When La4NiGa12 in Im-3m is calculated with r2SCAN meta-GGA, the absorption cross section per unit volume of a small sphere in water from 400 to 700 nm is 12 μm²/μm³ and the absorption cross section per unit volume of a small sphere in water from 700 to 1350 nm is 3.2 μm²/μm³.
When Na2LiCuF6 in P21/c is calculated with r2SCAN meta-GGA, the m*_DOS (electrons) is 23 m_0, the electron effective density of states (Nc) at 300 K is 2.8e+21 per cm³, the energy separation to the next conduction band of the same spin is 0.00 eV, the effective mass of a hole (m*_h) is 15 m_0, the hole density-of-states effective mass is 16 m_0 and the effective valence band density of states (300 K) is 1.6e+21 per cm³.
We ran r2SCAN meta-GGA on Y5Ir2Sb in I4/mcm and found that its ΔH_f is -0.91 eV atom⁻¹.
When La4Ag2In5 in P2/m is calculated with r2SCAN meta-GGA, the intraband plasma frequency is 3.16 eV, the Fermi velocity v_F (rms) is 3.68 ×10⁵ m/s, the bulk resistivity × electron mean free path is 19.9 ×10⁻¹⁶ Ω m², the minimum unscreened plasma frequency is 2.32 eV, the largest principal value of ω_p is 3.99 eV and the electrical resistivity times electron mean free path (ρ·λ) for transport along the best axis is 13.6 ×10⁻¹⁶ Ω m².
When Ga2TaSbO8 in Cmmm is calculated with r²SCAN+SOC, the valence-band spin splitting Δ_v is 0.00 meV, the coefficient α of the SOC-induced valence-band spin splitting is 0.00 eV Å, the conduction band spin-splitting energy is 0.00 meV and the conduction-band spin-splitting coefficient α is 0.00 eV Å.
When MgHfRh2 in Fm-3m is calculated with r2SCAN meta-GGA, the absorption cross section per unit volume of a small sphere in water from 400 to 700 nm is 21 μm²/μm³ and the absorption cross section per unit volume of a small sphere in water from 700 to 1350 nm is 4.4 μm²/μm³.
When PdAu2Sn4 in R-3m is calculated with r2SCAN meta-GGA, the N(E_F) with SOC is 0.43 per eV per atom.
We ran r2SCAN meta-GGA on BaPd4Pt in Cmmm and found that its Ba 5p orbital occupancy per atom is 6.0, its barycentre of the filled part of the Ba 5p band referenced to the Fermi energy is -12.68 eV, its Pd 4d orbital occupancy per atom is 9.4, its barycentre of the filled part of the Pd 4d band referenced to the Fermi energy is -2.42 eV, its Pt 5d orbital occupancy per atom is 9.1 and its barycentre of the filled part of the Pt 5d band referenced to the Fermi energy is -2.72 eV.
When Ta3W3Mo2 in Immm is calculated with r2SCAN meta-GGA, the calculated E_g is 0.00 eV.
When Ca8Al in I4/mmm is calculated with r2SCAN meta-GGA, the Al 3p orbital occupancy per atom is 3.7 and the barycentre of the filled part of the Al 3p band referenced to the Fermi energy is -1.04 eV.
We ran r2SCAN meta-GGA on CaY2Au3 in P4/mmm and found that its intraband plasma frequency is 5.27 eV, its Fermi velocity v_F (rms) is 6.51 ×10⁵ m/s, its bulk resistivity × electron mean free path is 12.6 ×10⁻¹⁶ Ω m², its minimum unscreened plasma frequency is 4.60 eV, its largest principal value of ω_p is 5.58 eV and its electrical resistivity times electron mean free path (ρ·λ) for transport along the best axis is 11.3 ×10⁻¹⁶ Ω m².
We ran r2SCAN meta-GGA on TmMn2 in P63/mmc and found that its density of electronic states at ε_F is 0.73 per eV per atom.
We ran r2SCAN meta-GGA on Na3Sr2PaO6 in C2/m and found that its mean atomic volume is 15.4 Å^3/atom.
When Ni2RhSb6 in P-31m is calculated with r2SCAN meta-GGA, the absorptive part of the interband relative permittivity at 0.5 eV is 27, the absorptive part of the interband relative permittivity at 0.75 eV is 28, the absorptive part of the interband relative permittivity at 1 eV is 23, the absorptive part of the interband relative permittivity at 1.25 eV is 27, the absorptive part of the interband relative permittivity at 1.5 eV is 36 and the absorptive part of the interband relative permittivity at 2 eV is 47.
We ran HSE06 hybrid DFT on K3Ag3P2 in R-3m and found that its calculated E_g is 1.73 eV.
When Pt3Ge4 in R-3m is calculated with r2SCAN meta-GGA, the minimum Pt–Ge interatomic distance is 2.49 angstrom.